Computed values

LAK on r2SCAN geometries run on melt-quenched amorphous InGaZnO₄ (quench rate 270 K/ps), O atom (bonded to 1 Ga and 3 Zn; 3.29 Å from the defect) at interstitial H (charge -1; as a hydroxyl; nearest metals Ga at 2.2 Å, Ga at 2.3 Å, Ga at 2.6 Å, Zn at 2.7 Å and Ga at 2.8 Å) (remark: such values missed their lab check; a learned potential made the glass; metals trap two of the electrons, and in HSE06 such forms are almost never as stable as charge +1; includes a lasting rearrangement of the glass) finished: ¹⁷O quadrupolar coupling constant C_Q = 2.39 MHz